First-principles data

Compound	Space group	System	Functional	Remark	Result
Ag2AlTe3	Cc, No. 9	neutral Al vacancy (VAl), periodic cell with 36 atoms	DFT (PBEsol)	-	electronic DOS in a window of about ±0.4 eV centered on the Fermi energy 0.539 states/eV per atom
Sr3CaAl8	P3m1, No. 156	substitutional La on the Sr site (LaSr) (next to 12 Al and 4 Sr), substitution level 1/9	r2SCAN+rVV10	doubtful: it includes the strain energy of another functional's geometry	ΔE_sub -0.7 eV
15R-SiC	R3m	S substituting for C (site 2 of 5), 1 in 35	r2SCAN meta-GGA	-	ΔE_sub 4.2 eV
CoCu8 (001) surface	I4/mmm, No. 139	t_film = 7.1 Å	HSE06 hybrid DFT	-	work function φ 4.3 eV